| Crystal | Method | d_min(C–Ir), adsorbate C to surface Ir [Å] | d_min(O–Ir), adsorbate O to surface Ir [Å] | Longest carbon-hydrogen bond length in the adsorbate [Å] | Longest C–C bond in the adsorbed species [Å] | r(C–O) within the adsorbate [Å] |
|---|---|---|---|---|---|---|
| CHCCCHCHO adsorbed on the Ir(100) surface | rev-vdW-DF2 | 2.03 | 2.00 | 1.10 | 1.50 | 1.37 |